DFT results

crystal, case, method, remark, energy barrier [eV], reverse activation barrier measured from the adsorbed final state [eV], "overall activation energy, largest rise from any state to a later one, with desorption included [eV]"
"hydroxylated (101) surface of α-cristobalite SiO2, 4.9 OH nm⁻², all single silanols", "reaction O-V(NEtMe)3* → O-V(NEtMe)(NMeCHMe)* + HNEtMe (hydrogen transfer between ligands; following O-H* + V(NEtMe)4 → O-V(NEtMe)3* + HNEtMe; the grafted V is bonded to one O of the surface), A = 1.63 nm² per surface cell", r²SCAN+rVV10, not checked against measurements, 1.69, 0.86, 1.76